rhombohedral Ni3Ge2 (R-3m, #166) was studied in r2SCAN meta-GGA, where its shear modulus μ equals 74 GPa and its Young's modulus E equals 192 GPa.